ωB97M-V//r2SCAN+rVV10 run on amorphous SiO2 surface bearing 4.1 OH groups per nm², reaction O-H* + HfCp(NMe2)3 → O-Hf(C5H5)(NMe2)2* + HNMe2 (HfCp(NMe2)3 = (cyclopentadienyl)tris(dimethylamido)hafnium) at a full inhibitor layer of 2,2,6,6-tetramethyl-3,5-heptanedione (enol) (bound by Hthd + OH* → C11H19O2* + H2O; 1.4 per nm²), less one molecule per cell,, 1.45 nm² supercell (remark: not checked against measurements; from a constrained structure, not a true saddle; one patch of a glass that a learned potential made; the slab has a lower form) finished: energy of the transition state with respect to the separated reactants = -1.16 eV, ΔETS, inhibited minus uninhibited surface, each at its best site = 0.55 eV